β-SiC, Sc incorporated on the Si sublattice, ground-state configuration in each charge state by HSE06 (remark: the spin is unsure; not checked against measurements) => algebraically smallest eigenvalue of P$_{ij}$, the elastic dipole tensor, in the +1 charge state with E$_F$ at the valence-band edge (positive if the crystal expands) 12.9 eV, elastic dipole P$_{mid}$ (intermediate eigenvalue, positive for outward expansion of the crystal), charge +1, E$_F$ = VBM 13.2 eV, P$_{max}$(q = +1, E$_F$ = E$_{VBM}$), largest eigenvalue of the elastic dipole tensor (positive = expansion) 14.0 eV